DFT results

DFT (PBE) predicts that a (100) film of VO2 (about 11 Å thick, with Se for the outermost O) has a computed VBM–CBM gap of 0.00 eV.
DFT (PBEsol) gives the SnPb2S3(010) surface (Immm, orthorhombic) (slab thickness = 8.8 Å) an E_surf of 0.29 J m⁻².
MACE-MPA-0 (machine-learned potential) predicts that the (100) surface of rutile GeO2 (P42/mnm) (6.6 Å film) has an E_surf of 0.90 J m⁻².
DFT (PBE) predicts that the L12 hafnium trialuminide(111) surface (Pm-3m, cubic) (slab thickness = 7.0 Å) has a workfunction of 4.45 eV.